Calculated properties

Crystal & Space group & Theory & Refractive index in the long-wavelength limit & Optical dielectric constant & Refractive index at 589 nm & Long-wavelength birefringence & Birefringence (λ = 589 nm) & V-number \\
\hline
rhombohedral LaAl$_3$(BO$_3$)$_4$ & R32 & r2SCAN shifted to the HSE06 gap & 1.72 & 2.94 & 1.73 & 0.057 & 0.059 & 82 \\